Computed values

| Formula | System | Theory | Remark | Result |
|---|---|---|---|---|
| Co(PF2) on Al/Co-terminated CoAl(110) | - | optB88-vdW//rev-vdW-DF2 | the same calculation in rev-vdW-DF2 missed its lab check | ΔE_form (ref. Co(s), HF(g), PH3(g), H2(g)) -1.42 eV |
| an O vacancy near the interface of Al2O3 on Al0.25Ga0.75N(0001) | 2.7 Å into the amorphous Al2O3 from interface 1, the Ga face, (0001), of Al0.25Ga0.75N against Al2O3, at a site bonded to 4 Al, Fermi level at the VBM of Al0.25Ga0.75N, against O2 molecules | DFT (r2SCAN) | one site in one model; not checked against measurements | formation energy, charge state +1 3.81 eV |
| an interstitial O2 molecule in amorphous In-Ga oxide (In:Ga = 1:5) | at a site beside a void where it rests at charge 0 as a triplet O2 molecule, with O bonded to no metal, and O bonded to no metal, Fermi level at the conduction band minimum, against O2 gas | HISS | a learned potential made the glass; not checked against measurements, and a related check on crystals missed; without dispersion; one site in one model | formation energy of the defect in the 0 charge state 1.16 eV |
| B(ads) as an atomic adsorbate on Al-terminated Al3Ta(110) | - | RPBE//rev-vdW-DF2 | the same calculation in rev-vdW-DF2 missed its lab check | formation energy ΔE_f with respect to gaseous BH3 and H2 0.75 eV |
| O_i in low-density a-InGaZnO4 (ρ = 4.75 g/cm³) | at a site where it rests at charge 0 as a peroxide ion, with O bonded to Ga at 1.89 Å, In at 2.15 Å, and O bonded to Zn at 2.05 Å, In at 2.22 Å, Fermi level at the conduction band minimum, against ½O2 | DFT (r2SCAN) | a learned potential made the glass; not checked against measurements, and a related check on crystals missed; one site in one model; includes a lasting rearrangement of the glass | formation energy of the defect in the 0 charge state 0.94 eV; formation energy of the defect in the -2 charge state -1.38 eV |
| CH3CHC(O)CHCCHCHCH on Ru(0001) | - | r²SCAN+rVV10//rev-vdW-DF2 | the same calculation in rev-vdW-DF2 missed its lab check | formation energy w.r.t. CH4(g) + H2O(g) + H2(g) 6.60 eV |
| F-doped amorphous In-Ga-O (one F_O, In:Ga = 1:2) | at an O site originally bonded to Ga at 1.81 Å, Ga at 1.86 Å, In at 2.06 Å, Fermi level at the conduction band minimum, against ½F2 and ½O2 | hybrid DFT (HSE06) | a learned potential made the glass; not checked against measurements; one site in one model; the ion has left its site, so it's more like an interstitial near a neutral vacancy | formation energy of the defect in the -1 charge state 0.54 eV |
| defect of charge +2 consisting of holes self-trapped as a peroxide in an amorphous oxide of indium, gallium and zinc in the atomic ratio 3:1:2 | on atoms within a few Å of an O site at the top of the valence band, originally bonded to Zn at 1.96 Å, In at 2.05 Å, In at 2.07 Å, Fermi level at the conduction band minimum, against the perfect film | DD-PBE0 | a learned potential made the glass; not checked against measurements, and a related check on crystals missed; one site in one model | formation energy of the defect in the +2 charge state 3.43 eV |
| interstitial oxygen in amorphous indium gallium zinc oxide (In:Ga:Zn = 1:2:1) | at a site where it rests at charge 0 as a peroxide ion, with O bonded to Ga at 1.87 Å, Zn at 2.22 Å, and O bonded to Zn at 1.96 Å, In at 2.15 Å, Fermi level at the conduction band minimum, against ½O2 | DFT (r2SCAN) | a learned potential made the glass; not checked against measurements, and a related check on crystals missed; a single hole may be bound too weakly; one site in one model | formation energy of the defect in the -1 charge state 0.52 eV |
| BH on Rh(211) | - | r²SCAN+rVV10//rev-vdW-DF2 | the same calculation in rev-vdW-DF2 missed its lab check; the slab's lower magnetic state isn't used | formation energy ΔE_f with respect to gaseous BH3 and H2 -2.70 eV |
| F-doped amorphous Ga-Zn-O (one F_O, Ga:Zn = 1:5) | at an O site originally bonded to Ga at 1.82 Å, Ga at 1.84 Å, Zn at 1.98 Å, Fermi level at the conduction band minimum, against ½F2 and ½O2 | HISS | a learned potential made the glass; not checked against measurements; one site in one model; the ion has left its site, so it's more like an interstitial near a neutral vacancy | formation energy of the defect in the -1 charge state -0.07 eV |
| Ir(CH3C(O)CC(CH3)O)(C2H4)2 on Ir(211) | - | optB88-vdW//rev-vdW-DF2 | the same calculation in rev-vdW-DF2 missed its lab check | ΔE_form (ref. Ir(s), CH4(g), H2O(g), H2(g)) 6.37 eV |